First-principles data

Q: What does r2SCAN+rVV10 give for the reaction Al-N + H2S → Al-SH + H-N of one molecule with one Al-N bond in AlN with an amorphous structure (at one 1.9 Å bond picked as typical, with the attacked Al bonded to 4 N, and the leaving N to 4 Al at angles of 112°, 116° and 121° to the bond) (remark: a learned potential made the glass; other bonds change too; the molecule falls apart with no barrier; the attacked bond doesn't fully break)?
A: The zero-point correction to the reaction energy (from the free gas and the empty glass) is 0.21 eV.